BEEF-vdW on rev-vdW-DF2 geometries predicts that an ordered monolayer of the phosphonic acid C2H7O3P (R-PO(OH)2 → RPO3H* + ½ H2, R = ethyl) on bare Co(0001) surface (3.81 molecules per square nanometre, with 1 in the computational cell) (remark: not checked against measurements; uncertain by about 0.2 μB) has a change in the ferromagnetic slab's spin moment on coating of 0.1 μB per molecule.